[r2SCAN meta-GGA] Zr2TiRh3 (space group Immm): volume = 17.0 Å³ per atom
[r2SCAN meta-GGA] HfTiN (space group Pmn21): elastic constant (C44) = 129 GPa, elastic constant (C55) = 146 GPa, elastic constant (C66) = 147 GPa
[r2SCAN meta-GGA] PbGdF5 (space group C2/c): electron density of states mass = 0.93 m_e, effective density of conduction states at 300 K = 2.2e+19 per cm³, distance to the next conduction band of its spin = 0.13 eV, distance to the conduction bottom of the other spin = 0.06 eV, hole mass = 5.7 m_e, hole density of states mass = 6.4 m_e
[r2SCAN meta-GGA] Sr4Hf3TiO12 (space group P-1): mean Bader basin volume (Sr) = 16.1 Å³, mean Bader basin volume (Hf) = 9.7 Å³, mean Bader basin volume (Ti) = 6.9 Å³, mean Bader basin volume (O) = 13.7 Å³